PET-OMat-S (machine-learned potential) gives Cu₄SiGeSe₆ (Cm) a formation energy of -0.3 eV per atom.
DFT-HSE06 gives Mg₂LaZn₂ (I4/mmm) a volume of 23 Å³ per atom.
TM gives BaMgGa₃ (I4̄m2) (remark: doubtful: the cell isn't fully relaxed) a density of states within about 0.2 eV of the Fermi level of 0.350 states/eV per atom.
DFT-r2SCAN gives Ba₂Sb₂O₇ (Imma) a formation energy of -2.2 eV per atom.
mBEEF predicts that TiSeTe (P3m1) (on the lattice of MnSeTe) has a density of states within about 0.2 eV of the Fermi level of 0.373 states/eV per atom and a mean Fermi velocity of 2.574 10⁵ m/s.
DFT-r2SCAN gives Mg₂InN (R3̄m) a resistivity from phonons at 300 K (in the basal plane) of 21.35 μΩ cm, a resistivity from phonons at 300 K (along c) of 206.9 μΩ cm, an electron-phonon coupling constant λ of 0.649 and an electrons' mean free path at 300 K of 6.327 nm.
DFT-HSE06 predicts that AlSiS3 (P-31m) has a formation energy of -0.9 eV per atom.
PBEsol on HSE06 bands + spin-orbit coupling gives Al₂PSb (P3m1) (+1% biaxial strain in the (0001) plane) an electron mobility at 300 K (mean over directions) of 1659 cm²/(V s), an electron mobility at 300 K (in the strained plane, on average) of 1833 cm²/(V s), an electron mobility at 300 K (normal to the strained plane) of 1310 cm²/(V s), a hole mobility at 300 K (mean over directions) of 546.4 cm²/(V s), a hole mobility at 300 K (in the strained plane, on average) of 753.7 cm²/(V s) and a hole mobility at 300 K (normal to the strained plane) of 131.8 cm²/(V s).
rev-vdW-DF2 predicts that ZrMoSe2Te2 (P-6m2) has a formation energy of -0.6 eV per atom.
DFT-r2SCAN gives LaPtBiO₆ (P312) a volume of 15 Å³ per atom.
DFT-r2SCAN predicts that ZrPd₂Au (I4/mmm) (at 5 GPa) has a lattice constant a of 4.027 Å, a lattice constant c of 8.032 Å, a density of 12.78 g/cm³, a mean distance to the nearest neighbour of 2.843 Å, a shortest distance from Pd to its first shell of neighbours of 2.843 Å and a longest distance from Pd to its first shell of neighbours of 2.847 Å.
DFT-r2SCAN predicts that BaMg₄Ge₃ (P4/mmm) has a density of states within about 0.2 eV of the Fermi level of 0.103 states/eV per atom, a shear modulus (Hill average) of 44.83 GPa, a Young's modulus (Hill average) of 104.7 GPa, an elastic constant C11 of 115.9 GPa, an elastic constant C12 of 19.80 GPa and an elastic constant C13 of 25.08 GPa.
r2SCAN+SOC gives AuSnSb (P3m1) (at 6 GPa) a computed band gap of 0.0 eV.
vdW-DF3-opt1 predicts that La2YScO6 (P1) has a volume of 15 Å³ per atom.
DFT-PBEsol predicts that BaCuGa₃ (I4mm) has a lowest optical phonon at the zone centre (negative if imaginary) of 81.59 cm⁻¹, a resistivity from phonons at 300 K (in the basal plane) of 19.09 μΩ cm, a resistivity from phonons at 300 K (along c) of 30.55 μΩ cm, an electron-phonon coupling constant λ of 0.546 and an electrons' mean free path at 300 K of 6.462 nm.
DFT-HSE06 predicts that LuZn (Pm3̄m) (on the lattice of ZrZn) has a density of states within about 0.2 eV of the Fermi level of 0.578 states/eV per atom and a mean Fermi velocity of 5.565 10⁵ m/s.
vdW-DF-cx gives Sc₂Au₂C (R3̄m) a computed band gap of 0.0 eV.
DFT-PBEsol gives YAgSeS (P3m1) (1 + 1 superlattice) an elastic Debye temperature of 213.8 K.
DFT-r2SCAN gives Ga2At3 (I41/amd) (-0.75% biaxial strain in the (110) plane) (remark: without LO-TO splitting) a highest zone-center phonon of 106 cm⁻¹.
WC predicts that Ba₂RuH₆ (Fm3̄m) has a computed band gap of 1.8 eV.
SevenNet-l3i5 (machine-learned potential) gives Pd₄AgAu₃ (R3̄m) a shear modulus (Hill average) of 39.57 GPa, a Young's modulus (Hill average) of 109.0 GPa, an elastic constant C11 of 204.4 GPa, an elastic constant C12 of 115.8 GPa, an elastic constant C13 of 113.6 GPa and an elastic constant C33 of 243.0 GPa.
DFT-PBEsol gives LiZnH3 (R-3c) a shear modulus (Hill average) of 18.11 GPa, a Young's modulus (Hill average) of 44.76 GPa, a highest zone-centre vibration of the computed cell of 1650 cm⁻¹, a Poisson's ratio (Hill average) of 0.236, a longitudinal speed of sound in a polycrystal of 4.378 km/s and a transverse speed of sound in a polycrystal of 2.574 km/s.
PBEsol+D3(BJ) predicts that NaAg₄Br₅ (I4/mmm) has a formation energy of -0.8 eV per atom.
SCAN+rVV10 gives Sc₂TiRh₃ (P4/mmm) a computed band gap of 0.0 eV.
DFT-r2SCAN gives Sr2PtPd3 (R-3m) (+1.6% biaxial strain in the (10-10) plane) a volume of 20 Å³ per atom.
optB88-vdW predicts that Ba₂HfZrAu₄Ga₄ (Imm2) (remark: doubtful: it includes the strain energy of another functional's geometry) has an energy of mixing from BaHfAu2Ga2 and BaZrAu2Ga2 in the P-6m2 structure of 0.127 meV/atom.
PET-MAD-S 1.6 (machine-learned potential) gives Ga₃In₂P₄Sb (Imm2) (remark: without LO-TO splitting) a highest zone-center phonon of 360 cm⁻¹.
DFT-r2SCAN predicts that NbMo₇ (P4/mmm) has a lowest optical phonon at the zone centre (negative if imaginary) of 149.0 cm⁻¹.
DFT-HSE06 predicts that ZrSiC₂ (Pmn2₁) (on the lattice of TiSiC2) has a computed smallest direct gap of 1.144 eV.
DFT-PBEsol predicts that B₂Al₃P₂As₃ (R3m) has a volume of 18 Å³ per atom.
PET-OMat-S (machine-learned potential) predicts that MgHg₂SeTe₂ (P3m1) has a volume of 34 Å³ per atom.
DFT (LDA) gives Rb₂CaMgF₆ (Fm3̄m) (at 4.5 GPa) a lowest optical phonon at the zone centre (negative if imaginary) of 72.89 cm⁻¹.